Calculated properties

Task: estimate the harmonic transition-state theory on r²SCAN+rVV10//rev-vdW-DF2 result for the elementary step CH3CCHC(CH2)O* + O* → CH3CCHC(CH)O* + OH* on Mo(321) (remark: the same calculation in rev-vdW-DF2 missed its lab check on barriers).
Answer: log10 of the forward rate constant in s⁻¹ (200 °C, per site at unit coverages) -0.8, log10 of the forward rate constant in s⁻¹ (300 °C, per site at unit coverages) 1.6, log10 of the forward rate constant in s⁻¹ (400 °C, per site at unit coverages) 3.2 and log10 of the backward rate constant in s⁻¹ (300 °C, per site at unit coverages) 4.6

Q: What does harmonic transition-state theory on rev-vdW-DF2 give for the elementary step AlH(CH3)2Br* + * → Al(CH3)2Br* + H* on Al3Ti(110) with Al termination (remark: this method missed its lab check on barriers)?
A: The log10 of the forward rate constant in s⁻¹ (200 °C) is 12.3, the log10 of the forward rate constant in s⁻¹ (300 °C) is 12.4 and the log10 of the forward rate constant in s⁻¹ (400 °C) is 12.4.

Q: What does harmonic transition-state theory on r²SCAN+rVV10//rev-vdW-DF2 give for the reaction IrCl* → Ir* + Cl* on Ir(111) precovered with 7.8 CO per nm² (1.03 nm² surface supercell) (remark: the same calculation in rev-vdW-DF2 missed its lab check on clean surfaces' barriers; the layer rearranges into a higher form than its reference, and a lower one may exist)?
A: The log10 of the forward rate constant in s⁻¹ (200 °C) is -1.7, the log10 of the forward rate constant in s⁻¹ (300 °C) is 0.7, the log10 of the forward rate constant in s⁻¹ (400 °C) is 2.4 and the log10 of the backward rate constant in s⁻¹ (300 °C, per site at unit coverages) is 8.0.

Q: What does harmonic transition-state theory on RPBE//rev-vdW-DF2 give for the reaction Al(CH3)3Cl* + Rh(PF3)2* → Rh(CH3)(PF3)2* + Al(CH3)2Cl* on Al/Rh-terminated RhAl(110) (remark: a pose with a barely broken bond is lower; only an estimate, as no saddle converged; further bonds break past the saddle)?
A: The log10 of the forward rate constant in s⁻¹ (200 °C, per site at unit coverages) is -3.0, the log10 of the forward rate constant in s⁻¹ (300 °C, per site at unit coverages) is -0.2 and the log10 of the forward rate constant in s⁻¹ (400 °C, per site at unit coverages) is 1.8.